Crystal, Space group, Method, D(E) averaged from about 0.2 eV below to about 0.2 eV above E_F [states/eV per atom]
AgAu6In2, C2/m, OFR2, 0.310